When the etch step (*Si)3Si• + NF3(g) → (*Si)3SiF + NF2(g) (the dangling bond taking F from NF3) on Si(111):F with one F per top Si (1.15 nm² surface cell) is calculated with transition-state theory on RPBE//r2SCAN+rVV10 (remark: r2SCAN+rVV10 missed its lab check on barriers; semilocal DFT tends to lower or remove radicals' barriers), the log10 of the rate of crossing the barrier in s⁻¹ (from the gas at 1 Torr, per free site, 25 °C) is -1.7, the log10 of the rate of crossing the barrier in s⁻¹ (from the gas at 1 Torr, per free site, 250 °C) is 0.3 and the log10 of the rate of crossing the barrier in s⁻¹ (from the gas at 1 Torr, per free site, 600 °C) is 1.5.